Calculated properties

crystal, space group, functional, remark, result, observed
UBi2, P4/nmm, GGA-PBEsol, not the ground state, elastic stiffness c13 37.54 GPa; elastic stiffness c33 119.9 GPa; elastic stiffness c44 23.40 GPa; maximum atom-resolved spin moment 1.970 μ_B; νH 0.338, "ordered moment = 2.1 μB (Cu2Sb type, for U, neutron diffraction)"
NaPtO6I, "P312, No. 149", GGA-PBEsol, -, elastic stiffness c13 22.54 GPa; elastic stiffness c33 46.26 GPa; elastic stiffness c44 17.34 GPa; νH 0.280; polycrystalline longitudinal elastic wave velocity vl 4.184 km s⁻¹; isotropic aggregate VS 2.313 km s⁻¹, -